First-principles data

CdSnCl<sub>6</sub> in R-3 by r²SCAN => mean electron effective mass 0.51 m_e
HfWS<sub>4</sub> in C2/m by r2SCAN+D3(BJ) => mean distance from the W site to its 6 nearest neighbours 2.437 Å
Cs<sub>2</sub>Li<sub>2</sub>HfS<sub>4</sub> in C222 by PET-MAD-S 1.6 (machine-learned potential) (remark: without LO-TO splitting) => highest zone-center phonon frequency 420 cm-1
MgSc4Ir2 in R-3m by HSE => bulk modulus 107 GPa
MgPt<sub>4</sub>Ni<sub>2</sub>Pd<sub>2</sub> in Imm2 by PET-OMat-S (machine-learned potential) => formation energy -0.22 eV/atom
Co<sub>3</sub>CuAl<sub>3</sub> in R3m by EAM (force field) (remark: doubtful: it relaxed to a cell whose proportions differ from the given one's by over 8%) => elastic constant C44 35.48 GPa, Poisson's ratio (Hill average) 0.316, longitudinal speed of sound in a polycrystal 4.930 km/s, transverse speed of sound in a polycrystal 2.557 km/s, elastic Debye temperature 358.4 K
Au<sub>2</sub>MgSiS<sub>3</sub>Se in Cm by GGA-PBEsol => bulk modulus 54 GPa
B<sub>4</sub>P<sub>3</sub>As in I-42m by PET-OMat-S (machine-learned potential) => shear modulus (Hill average) 139.6 GPa, Young's modulus (Hill average) 315.7 GPa, elastic constant C11 296.2 GPa, elastic constant C12 66.58 GPa, elastic constant C13 65.37 GPa, elastic constant C33 295.2 GPa
ordered Sc<sub>0.4</sub>In<sub>0.4</sub>Al<sub>0.2</sub>N in R3m by GW (G0W0 from r2SCAN) => computed band gap 2.05 eV
Y<sub>3</sub>Ni<sub>2</sub>Cu<sub>3</sub> in P-62m by GGA-PBEsol => volume 17.6 Å³/atom
VCrCl<sub>4</sub>I<sub>2</sub> in C2/m by rVV10 (remark: not the ground state) => net magnetic moment 0.62 μB/atom
PuGa in Pm-3m by r²SCAN => formation energy -0.47 eV/atom